First-principles data

r2SCAN+SOC gives a neutral Sr interstitial in SrHf3N4 (space group P63/mmc) (48-atom cell) an electronic density of states near the Fermi level (within about 0.4 eV) of 0.214 states/eV per atom.
HSE06 predicts that LiYbS₂ (space group R3̄m, no. 166) has an electronic density of states near the Fermi level (within about 0.4 eV) of 0.593 states/eV per atom.
PBEsol gives a neutral magnesium vacancy (14-fold site) in Mg₄PdAg₂Sn (space group R3̄m, no. 166) (32 atoms per supercell) (remark: doubtful: the cell isn't fully relaxed) an electronic density of states near the Fermi level (within about 0.4 eV) of 0.305 states/eV per atom.
LAK gives neutral silver on the gold site in HfAuAg (space group P4/nmm, no. 129) (24 atoms per supercell) an electronic density of states near the Fermi level (within about 0.4 eV) of 0.374 states/eV per atom.
r2SCAN predicts that the neutral selenium self-interstitial in Co₄AgSe₈ (space group I4̄m2, no. 119) (26 atoms per supercell) has an electronic density of states near the Fermi level (within about 0.4 eV) of 0.417 states/eV per atom.
HSE06 predicts that a neutral nickel vacancy in Hf₂NiAl₃ (space group P6₃/mmc, no. 194) (36 atoms per supercell) has an electronic density of states near the Fermi level (within about 0.4 eV) of 0.632 states/eV per atom.
AM05 gives Ti₂AgAl₃ (space group P3m1, no. 156) an electronic density of states near the Fermi level (within about 0.4 eV) of 0.721 states/eV per atom.
r2SCAN predicts that Pt substituting for Cu (site 1 of 2) in Ti8MnCu3 (space group P4/mmm) (1 in 12) has an electronic density of states near the Fermi level (within about 0.4 eV) of 0.945 states/eV per atom.